Task: estimate the r²SCAN+rVV10 result for a neutral Pt vacancy (next to 10 Fe and 2 Ni) in Fe8Pt3Ni (Pmmm) (supercell of 48 atoms).
Answer: density of states N(E) averaged over approximately EF ± 0.4 eV 0.671 states/eV per atom, spin polarization P close to the Fermi level -64.25 %, total magnetic moment per cell 103.1 μB and maximum local spin moment 3.177 μB

Task: estimate the PET-OMat-S (machine-learned potential) result for Cd3Zn3Te2S2Se2 (Cm).
Answer: volume per atom 27.3 Å³ per atom